DFT results

At the r²SCAN+rVV10 level, a T-phase (P42/nmc) ZrO2 (001) film with 6 layers of metal ions and vacuum on both sides (indexed on a 3.6 × 3.6 × 5.2 Å cell, with 1 × (O replaced by 2 F) on each face per 26 Å² cell) (remark: not checked against measurements; the film left that phase as it relaxed, and what it became depends on the search; the bare film is only metastable) shows an E_sub per substitution of 2 F for one O on the pristine slab, using HF and producing H2O (negative when energetically favoured) of -2.764 eV. At the r²SCAN on r²SCAN+rVV10 geometries level, a free-standing (001) film of 6 cation layers cut from polar orthorhombic (Pca21) Hf0.5Zr0.5O2 (polar axis c, Hf and Zr in alternate planes, 1×2 cell, with 3 × (F⁻ added on the positive face and O replaced by F on the negative face) per 53 Å² cell) (remark: not checked against measurements; includes the effect of the field from its faces' net charge; it may have no barrier to the lower form; rough, as the bare film leaves this phase; only metastable) shows a surface charge-pair formation energy E_f with respect to the clean film (per pair, HF in, H2O out, favorable if negative) of -2.244 eV.